Computed values

| crystal | system | theory | remark | e²qQ/h for ¹⁷O [MHz] |
|---|---|---|---|---|
| ferroelectric orthorhombic HfO2 | substitutional Ti on the Hf site next to substitutional Si on the Hf site, charge -3, spin 3/2, about C1 symmetry, nucleus: O with 1 Si at 1.68 Å and 2 Hf at 2.17 to 2.22 Å, 3.65 Å from the atom with the most spin | DD-PBE0 on HSE06 geometries | a state with opposed spins is lower; the ground state is unsure; the electron may be partly the host's own; the sign means little, as η is near 1 | 3.11 |